Calculations on a Si dangling bond (backed by two Si and one O) near the interface of SiO2 on Si(001) under 1.5% biaxial compression (0.7 Å into the Si from interface 2, total charge 0, reaction: Si• + H2 → Si-H + H) with LC-ωPBE (remark: one path at one site in one model; the released atom ends up bonded, not free; the same calculation in HSE06 missed its lab check) yield a barrier for the forward reaction of 0.71 eV, an Ea,rev of 0.63 eV and an energy difference between final and initial states, E_f − Ei of 0.08 eV.

Calculations on a Si dangling bond back-bonded to three C atoms near the interface of SiO2 on the polar (0001) and (000-1) faces of 4H-SiC (0.8 Å into the 4H-SiC from interface 1, the Si face, (0001), of 4H-SiC against SiO2, total charge 0, reaction: Si-F → bare Si + F in a nearby bond) with HISS (remark: one path at one site in one model; the bonds that change differ from those named; not checked against measurements) yield a barrier for the forward reaction of 2.10 eV, an Ea,rev of 0.33 eV and an energy difference between final and initial states, E_f − Ei of 1.77 eV.

Calculations on a Si dangling bond (backed by three Si, a centre of the Pb family) near the interface of HfO2/SiO2/Si(110) (0.8 Å into the Si from interface 4, the lower (110) face of Si against SiO2, total charge 0, reaction: Si• + H2 → Si-H + H) with r2SCAN+rVV10 (remark: one path at one site in one model; the released atom ends up bonded, not free; the same calculation in HSE06 missed its lab check) yield a barrier for the forward reaction of 0.55 eV, an Ea,rev of 0.56 eV and an energy difference between final and initial states, E_f − Ei of -0.02 eV.